{"compound": "intermetallic Mg5Pd6Sn", "space_group": "#10", "system": "(001) surface, 19.9-Å-thick slab", "method": "HSE", "workfunction [eV]": 4.12}
{"compound": "intermetallic Zr2NiCu", "space_group": "#11", "system": "(001) surface, 17.8-Å-thick slab", "method": "r2SCAN+rVV10+SOC", "workfunction [eV]": 3.10}
{"compound": "ZrInSeS", "space_group": "R3m", "system": "(11-20) surface, 5.4 Å film", "method": "GGA-PBEsol", "workfunction [eV]": 4.21}
{"compound": "lanthanum bismuth selenide La3Bi2Se", "space_group": "#164", "system": "(10-10) surface, 11.7-Å-thick slab", "method": "HSE", "workfunction [eV]": 3.10}